Calculated properties

PBEsol ΔSCF on HSE06 geometries predicts that an O atom (bonded to 1 Si at 1.64 Å, 1 Zr at 2.18 Å and 1 Hf at 2.35 Å; 3.9 Å from the defect's centre; 0.3 Å into the orthorhombic Hf0.5Zr0.5O2 from the interface) at an O vacancy with added 2 H (charge -2; 0.1 Å into the amorphous SiO2 from the interface) in a stack of o-phase Hf0.5Zr0.5O2(100) on an amorphous SiO2 layer (remark: atoms' shifts narrowly missed their lab check; one small model of the interface; the alloy is an ordered stand-in) has a core-level O 1s binding-energy shift (relative to the mean line inside the orthorhombic Hf0.5Zr0.5O2 without the defect) of 0.00 eV, an initial-state part of the O 1s shift (relative to the mean line inside the orthorhombic Hf0.5Zr0.5O2 without the defect) of -0.55 eV and a final-state (screening) part of the O 1s shift (relative to the mean line inside the orthorhombic Hf0.5Zr0.5O2 without the defect) of 0.55 eV.
r²SCAN+rVV10 gives a near-interfacial O_i defect in the a-HfO2/single-layer MoS2 heterostructure (0.1 Å into the monolayer MoS2 from interface 1, bonded to 1 S at charge 0, bonded to 1 H + 1 Hf at charge -2, Fermi level at the VBM of monolayer MoS2, against O2 molecules) (remark: one site in one model; not checked against measurements) a formation energy (charge 0) of -0.93 eV and a formation energy (charge -1) of 0.78 eV.
r²SCAN molecular dynamics gives the recoil ejection of Si from the surface of reconstructed NH2- and NH-terminated amorphous Si3N4 surface with 3.4 HF/nm² added (kick along the outward normal to the Si atom and not to its ligands, which has 3 Si-N and 1 Si-F bonds to the surface or its ligands and lies 2.02 Å below the highest atom, 1.16 nm² cell at 0 K, one trajectory after a recoil of 19.0 eV, the departing fragment being the kicked atoms with any ligands that hung on them, less any that have broken away) (remark: a learned potential made the glass) a rise of the departing fragment (at 112.81 fs) of 3.52 Å and a rise of the departing fragment (at 135.27 fs) of 4.01 Å.
HSE06 on r²SCAN geometries predicts that an H atom (neighbours Zn at 1.65 Å (which has 3 O), Zn at 1.89 Å (4 O); nearest O at 2.58 and 2.71 Å) at an O vacancy holding one H (charge -1; as H on metal; the missing O was bonded to 2 Ga and 2 Zn; nearest metals Ga at 1.6 Å, Zn at 1.7 Å, Zn at 2.0 Å, Ga at 2.5 Å and Zn at 3.4 Å) in a-InGaZnO4 cooled at a rate of 3 × 10¹² K/s (remark: such values missed their lab check, which had only other elements; a learned potential made the glass; it may ionize in a larger cell; metals trap two of the electrons, and in HSE06 such forms are almost never as stable as charge +1) has a quadrupole coupling C_Q of ²H of 0.066 MHz and a field-gradient asymmetry η of 0.12.
r²SCAN on r²SCAN+rVV10 geometries gives a surface Zn atom (bonded to 3 O, and to N of the adsorbate; 1.1 Å below the adsorbate-free surface's top heavy atom) beside the adsorbed product of the step O-H* + In(NMe2)3 → O-In(NMe2)2* + HNMe2 on hydroxylated wurtzite ZnO(0001), with 5.6 bridging OH per nm² (coverage 0.92 per nm²) (remark: the slab has an unscreened polarization field; the product may have lower forms) a Bader charge of Zn (ground state) of 1.24 e.
optB88-vdW on rev-vdW-DF2 geometries gives an ordered monolayer of the phosphonic acid C7H9O3P (R-PO(OH)2 → RPO3H* + ½ H2, R = benzyl) on pristine Al(111) (areal density 3.63 nm⁻², 1-molecule supercell) (remark: not checked against measurements; noisy by about 0.05 eV) a work function of the uncoated surface of 4.23 eV.
r²SCAN+rVV10 predicts that the band of the O-H stretch of hydrogen-bonded OH bonded to Si (the higher in wavenumber of 2 such; one mode per cell) at the reacting site after the step O-H* + HfCl4 → O-HfCl3* + HCl on α-quartz SiO2(10-10) with 7.6 vicinal silanols per nm² (1.3 nm² cell) (remark: such values missed their lab check in r2SCAN+rVV10; the product may have lower forms; rough for a hydrogen-bonded group) has an anharmonic wavenumber (Morse estimate) of 3322 cm-1.
rev-vdW-DF2 gives an ordered monolayer of the thiol C8H18S (R-SH → RS* + ½ H2, R = octyl) on pristine Pd(111) (areal density 5.09 nm⁻², 1-molecule supercell) (remark: this kind of calculation missed its lab check; r2SCAN+rVV10's magnetism here may be an artefact; such changes were mostly too negative) a change in work function on coating of -1.98 eV.
r2SCAN predicts that B on Ga's site next to S on N's site in wurtzite GaN (P63mc) (charge +1, Cs symmetry, local vibrational mode: the highest of 8) has a harmonic wavenumber of 816 cm-1 and a harmonic wavenumber (¹⁰B in place of ¹¹B at the defect's B) of 839 cm-1.
LAK on r²SCAN geometries gives a Zn atom (bonded to 4 O; 3.32 Å from the defect) at an O vacancy holding one H (charge -1; as H on metal; the missing O was bonded to 1 In and 2 Zn; nearest metals Zn at 1.6 Å, Zn at 1.8 Å, In at 1.8 Å, Zn at 2.8 Å and In at 2.9 Å) in amorphous oxide with a metal composition of In:Ga:Zn = 1:1:4 (remark: such values missed their lab check; a learned potential made the glass; metals trap two of the electrons, and in HSE06 such forms are almost never as stable as charge +1) a quadrupole coupling C_Q of ⁶⁷Zn of 15.3 MHz.
CCSD(T)//ωB97X-D3(BJ) predicts that the gas-phase ligand exchange Al(C2H5)2Cl + Zn(C2H5)2 → Al(C2H5)3 + Zn(C2H5)Cl (remark: not checked against measurements) has a reaction enthalpy at 298 K of 17.6 kJ/mol.
LAK on r²SCAN geometries predicts that a Zn atom (bonded to 6 O; to 5 O without the defect; 3.75 Å from the defect) at interstitial H (charge -1; as a hydroxyl; nearest metals Ga at 2.3 Å, In at 2.6 Å, In at 2.8 Å, In at 2.8 Å and Ga at 3.0 Å) in amorphous In-Ga-Zn oxide (In:Ga:Zn = 3:1:2) (remark: such values missed their lab check; a learned potential made the glass; it may ionize in a larger cell; metals trap two of the electrons, and in HSE06 such forms are almost never as stable as charge +1) has a quadrupole coupling C_Q of ⁶⁷Zn of -25.3 MHz.